FeCu3PtPd4 in Fmm2 | DFT (r2SCAN) | magnetization M 0.49 Bohr magnetons per atom
Zr4V3N7 in R3m | DFT-PBEsol | E_f -1.53 eV/atom
Rh4Fe in I4/mmm, neutral vacant Rh site (next to 12 Rh), 25-atom supercell | hybrid DFT (HSE06) (remark: not the ground state; doubtful) | total magnetization of the cell 25.57 μ_B
(11-20) Al4Cu2Ni3Pt surface in P3m1, film 8.0 angstroms in thickness | vdW-DF3-opt2 | work function 4.86 eV
CsKNa2Te2 in P4mm, neutral Na vacancy, 24-atom cell, from the pure elements | DFT (r2SCAN) | formation enthalpy 2.71 eV
(110) Pd8Fe surface in I4/mmm, film 11.6 angstroms in thickness | BEEF-vdW | work function 5.16 eV
4Hb-TaS2, Na on the Ta site (site 2 of 2), site fraction 1/12 | PET-OMat-S (machine-learned potential) (remark: doubtful: it includes the strain energy of another functional's geometry) | energy of substitution 3.17 eV
Co2Zr2Sc3, thin film exposing the (001) face, thickness ≈ 15 Å, indices referred to the ordered cell, Y substituted for the outermost Sc | DFT (r2SCAN) | density of states within about 0.2 eV of the Fermi energy 1.179 states/eV per atom
ordered V2In0.5Al0.5C in P-6m2, Ga on the In site, site fraction 1/4 | MS-PBEl | density of states within about 0.4 eV of the Fermi energy 0.594 states/eV per atom
IrPt3 in Pm-3m | WC | density of states within about 0.4 eV of the Fermi energy 1.428 states/eV per atom
Ni2SbTe3 in P-3m1 | OFR2 | density of states within about 0.4 eV of the Fermi energy 0.523 states/eV per atom
FeNi3P2 in C2/c, neutral P-on-Ni antisite (12-fold site), 24-atom cell | hybrid DFT (HSE06) | density of states within about 0.4 eV of the Fermi energy 0.318 states/eV per atom
hexagonal Sb2Te, Br on the Te site (3-fold site), site fraction 1/12 | r2SCAN+D3(BJ) | density of states within about 0.4 eV of the Fermi energy 0.288 states/eV per atom
GaAlNAs in Pmn21, (100) surface, 13.9 Å film | DFT (r2SCAN) (remark: doubtful: it includes the strain energy of another functional's geometry) | specific surface energy 0.52 J/m²
HgTlAsS3 in Cmce, Au on the Hg site, site fraction 1/4 | hybrid DFT (HSE06) | calculated width of the largest electronic gap close to E_F 0.958 eV | calculated energy gap between occupied and unoccupied states 0.000 eV
AuPt5Mg6 in P2/m, Ca on the Mg site (next to 2 Au, 4 Mg and 6 Pt), site fraction 1/12 | DFT (r2SCAN) | density of states within about 0.4 eV of the Fermi energy 0.245 states/eV per atom
ordered ZnS0.75Te0.25 in Amm2, neutral native Zn interstitial, pure-element reservoirs, 32-atom supercell | DFT (r2SCAN) | formation enthalpy 2.58 eV
EuGe2-type BaSi2, Na on the Ba site, with 5.56% sodium | DFT (r2SCAN) | a 4.040 Å | unit-cell edge length c 5.398 Å | average distance from the dopant site to its 6 nearest neighbors 3.253 Å | ΔV_atom/V_atom -0.471 %
(001) WTi3 surface in Cmcm, film 4.4 angstroms in thickness | DFT (r2SCAN) | work function 4.05 eV
Al2CuAg3 in P3m1, Zn on the Al site (site 2 of 2), site fraction 1/8 | OFR2 | density of states within about 0.4 eV of the Fermi energy 0.270 states/eV per atom
Sc3Ru2Ir in P-3m1, (10-10) surface, 7.8 Å film | DFT-PBEsol | specific surface energy 2.35 J/m²
(100) AlGa4In surface in C2/m, film 13.5 angstroms in thickness | mBEEF (remark: doubtful) | density of states within about 0.2 eV of the Fermi energy 0.355 states/eV per atom
Rh2Ti2La in I4/mmm | TM | density of states within about 0.2 eV of the Fermi energy 0.954 states/eV per atom
AlIrLa in Pnma, neutral vacant Ir site, pure-element reservoirs, 24-atom supercell | rMS-RPBEl (remark: doubtful: it includes the strain energy of another functional's geometry) | formation enthalpy 1.95 eV